Simulation summary

| crystal | symmetry | case | method | calculated band gap [eV] |
|---|---|---|---|---|
| GeSi2N4 | Pm | at 10 GPa | B3LYP | 5.90 |
| Mg4Se3S | Pm-3m | +1.2% shear strain between [001] and [110] | GW (G₀W₀@PBE) | 2.92 |
| cubic lead titanium oxide | - | Pmmm prior to relaxation | DFT-PBE | 1.61 |
| PbZrSn2O6 | P4/mmm, tetragonal | - | HSE06@PBE | 2.48 |
| LaSi6 | Cmcm, orthorhombic | - | r2SCAN+D3(BJ) | 0.00 |
| Y4AsO4Cl | P2/m | - | PBE0@PBE | 2.51 |
| PbPS3 | - | nanosheet, +1% equibiaxial in-plane strain | hybrid DFT (HSE06) | 2.75 |
| ordered W0.5Mo0.5O3 | P21, monoclinic | - | DFT-PBE | 1.25 |